{"formula": "IrAl (CsCl type) (1 0 0) APB, Al-rich, displacement vector 1/2[1 -1 1]", "xc": "LAK + Landauer transport", "remark": "the same calculation in r2SCAN missed its lab check on pure metals' clean boundaries", "RA product [fΩ m²]": 2.71, "1 − T̄ (T̄ = mean electron transmission probability) [%]": 44.1, "Landauer–Büttiker conductance per unit area [×10¹⁵ S/m²]": 0.1631}
{"formula": "OsAl (CsCl type) (1 0 0) APB, Os-rich, displacement vector 1/2[1 -1 1]", "xc": "PBEsol with spin–orbit coupling + Landauer transport", "remark": "the same calculation in r2SCAN missed its lab check on pure metals' clean boundaries", "RA product [fΩ m²]": 5.45, "1 − T̄ (T̄ = mean electron transmission probability) [%]": 86.8, "Landauer–Büttiker conductance per unit area [×10¹⁵ S/m²]": 0.1594}